Computed values

## alpha-aluminum(III) oxide (space group R-3c, #167), substitutional Sb on the Al site (SbAl), spin magnetic moments of 0 and 1 μB in charge states +2 and +1, respectively
HISS results
remark: one charge is never the lowest (negative U); such barriers missed their lab check, and real ones can be far lower
Marcus capture barrier (electron capture at charge +2): 0.53 eV
classical capture barrier from the configuration-coordinate curves (hole capture at charge +1): 1.69 eV
Marcus capture barrier (hole capture at charge +1): 1.14 eV

## the gas-phase reaction GeCl3(hmds) → GeCl3 + hmds, hmds: bis(trimethylsilyl)amido
ωB97M-V//PBE0-D3(BJ) results
remark: not checked against measurements
bond dissociation enthalpy at 298 K: 368.2 kJ/mol
Gibbs energy of reaction at 298 K and 1 bar: 301 kJ/mol
Gibbs energy of reaction at 500 K and 1 bar: 255 kJ/mol
Gibbs energy of reaction at 700 K and 1 bar: 210 kJ/mol